DFT results

## rock salt AlN with Be on 12.5% of the cation sites and Hf on 12.5% of the cation sites, stress-free, one quasi-random Al36Be6Hf6N48 cell
PBEsol results
remark: the same calculation in r2SCAN+rVV10 missed its lab check
energy difference from the wurtzite phase, E − E<sub>wurtzite</sub>: 155.2 meV per formula unit

## Be/Si co-doped zinc-blende GaN (16.7% Be and 16.7% Si, as fractions of cation sites), stress-free, one quasi-random Ga32Be8Si8N48 cell
LDA results
remark: not checked against measurements
energy difference from the wurtzite phase, E − E<sub>wurtzite</sub>: -19.4 meV per formula unit